{"compound": "TiTaSe₄", "space_group": "#10", "method": "r2SCAN+rVV10", "Re ε_r at 633 nm wavelength": -0.16, "absorptive part ε_2 of the complex permittivity for 633 nm light": 6.0}
{"compound": "CsNpVI6", "space_group": "P312", "method": "r2SCAN+U+rVV10", "magnetic moment per atom [Bohr magnetons per atom]": 0.11}
{"compound": "α-Ca₃Al₂N₄", "method": "r2SCAN meta-GGA", "electron effective mass along the b axis [m0]": 0.41, "electron effective mass along [001] [m0]": 0.42, "electron effective mass perpendicular to the bc plane [m0]": 0.46}
{"compound": "SrMnCoP2", "space_group": "I-4m2", "method": "r2SCAN meta-GGA", "average QTAIM atomic volume of Sr [Å³]": 18.5, "average QTAIM atomic volume of Mn [Å³]": 11.3, "average QTAIM atomic volume of Co [Å³]": 12.7, "average QTAIM atomic volume of P [Å³]": 23.1}
{"compound": "Y3Pt7Si4", "space_group": "C2/m", "method": "r2SCAN meta-GGA", "Y-4d N(E_F) per eV per Y atom": 0.40, "Pt-5d N(E_F) per eV per Pt atom": 0.22, "Si-3p N(E_F) per eV per Si atom": 0.27}
{"compound": "La₃GdO", "space_group": "#221", "method": "r2SCAN+rVV10", "average QTAIM charge of La [e]": 0.53, "average QTAIM charge of Gd [e]": -0.12, "average QTAIM charge of O [e]": -1.46}
{"compound": "Mg₃Ag₂Sn", "space_group": "#123", "method": "r2SCAN meta-GGA", "remark": "metallic, and in good metals electrons carry most of the heat", "Pugh's ductility index (B/G)": 3.76, "longitudinal speed of sound [km s⁻¹]": 3.80, "speed of sound (transverse waves) [km s⁻¹]": 1.69, "average speed of sound [km s⁻¹]": 1.90, "characteristic Debye temperature Θ [K]": 209, "minimum lattice thermal conductivity κ_min [W m-1 K-1]": 0.54}
{"compound": "CrMnNi2", "space_group": "I4/mmm", "method": "r2SCAN meta-GGA", "spectral position of the reflectivity minimum [nm]": 410, "reflectance at the dip [%]": 63}